Computed values

Q: What does r2SCAN meta-GGA give for RbYLuF7 in Amm2, #38 (constrained to the CsYLuF7 lattice)?
A: The mean nearest-neighbour (NN) spacing is 2.282 Å and the average distance from the Rb site to its 10 nearest neighbors is 3.121 Å.

Task: estimate the HSE06 hybrid DFT result for LiLuPdSn in F-43m, #216 (constrained to the LiLuNiSn lattice).
Answer: mean nearest-neighbour (NN) spacing 2.788 Å and average distance from the Pd site to its 8 nearest neighbors 2.788 Å

Q: What does r2SCAN meta-GGA give for Rh3Al in I4/mmm (on the lattice of Ag3Al)?
A: The mean nearest-neighbour (NN) spacing is 2.854 Å and the average distance from the Rh site to its 12 nearest neighbors is 2.865 Å.

Task: estimate the r2SCAN meta-GGA result for ordered HgSe0.6Te0.4 in R3m, #160 (constrained to the Cd5Se3Te2 lattice).
Answer: mean nearest-neighbour (NN) spacing 2.692 Å and average distance from the Hg site to its 4 nearest neighbors 2.732 Å

Task: estimate the r2SCAN meta-GGA result for TaNi5 in Cmmm, #65 (-2.25% biaxial strain parallel to (001), zero out-of-plane strain).
Answer: mean nearest-neighbour (NN) spacing 2.443 Å, shortest Ta–X distance (X in the first shell) 2.475 Å and longest Ta–neighbour distance in the first coordination sphere 2.533 Å

Task: estimate the r2SCAN meta-GGA result for rock-salt MgTe (+4.5% biaxial strain parallel to (111), zero out-of-plane strain).
Answer: mean nearest-neighbour (NN) spacing 3.062 Å, shortest Mg–X distance (X in the first shell) 3.062 Å and longest Mg–neighbour distance in the first coordination sphere 3.062 Å

Task: estimate the r2SCAN meta-GGA result for TiTaHfRu3 in P3m1 (on the lattice of TiTaNbRu3).
Answer: mean nearest-neighbour (NN) spacing 2.671 Å and average distance from the Hf site to its 14 nearest neighbors 2.900 Å

Q: What does r2SCAN meta-GGA give for SrHfNb2O8 in P-3m1, #164 (constrained to the SrHfV2O8 lattice)?
A: The mean nearest-neighbour (NN) spacing is 1.898 Å and the average distance from the Nb site to its 4 nearest neighbors is 1.823 Å.

Q: What does r2SCAN meta-GGA give for Cd2Zn4Se4STe in P1, #1 (constrained to the Mg2Zn4Se4STe lattice)?
A: The mean nearest-neighbour (NN) spacing is 2.434 Å and the average distance from the Cd site to its 4 nearest neighbors is 2.617 Å.

Task: estimate the r2SCAN meta-GGA result for MgHfIrZn in F-43m, #216 (constrained to the MgTiIrZn lattice).
Answer: mean nearest-neighbour (NN) spacing 2.697 Å and average distance from the Hf site to its 8 nearest neighbors 2.697 Å

Q: What does r²SCAN+D3(BJ) give for Sb2Se2Te in R3m, #160 (uniaxial strain ∥ [0001]: -3%, transverse dimensions constant)?
A: The mean nearest-neighbour (NN) spacing is 2.895 Å, the shortest Se–X distance (X in the first shell) is 2.807 Å and the longest Se–neighbour distance in the first coordination sphere is 3.003 Å.

Q: What does DFT (PBEsol) give for SrAgSb in P63mc, #186 (constrained to the CaAgSb lattice)?
A: The mean nearest-neighbour (NN) spacing is 2.884 Å and the average distance from the Sr site to its 14 nearest neighbors is 3.375 Å.

Q: What does DFT (PBEsol) give for FeAgNi in I4mm, #107 (constrained to the FeRhNi lattice)?
A: The mean nearest-neighbour (NN) spacing is 2.440 Å and the average distance from the Ag site to its 12 nearest neighbors is 2.620 Å.

Q: What does r2SCAN meta-GGA give for Y3LuB4 in Cm, #8 (+1.6% biaxial strain parallel to (001), zero out-of-plane strain)?
A: The mean nearest-neighbour (NN) spacing is 2.165 Å, the shortest Y–X distance (X in the first shell) is 2.616 Å and the longest Y–neighbour distance in the first coordination sphere is 2.749 Å.

Q: What does r2SCAN meta-GGA give for In5AlP6 in P3m1 (on the lattice of In5AlAs6)?
A: The mean nearest-neighbour (NN) spacing is 2.588 Å and the average distance from the P site to its 4 nearest neighbors is 2.615 Å.

Q: What does r2SCAN meta-GGA give for Ti2N2Se in P-3m1, #164 (constrained to the Zr2N2Se lattice)?
A: The mean nearest-neighbour (NN) spacing is 2.175 Å and the average distance from the Ti site to its 4 nearest neighbors is 2.087 Å.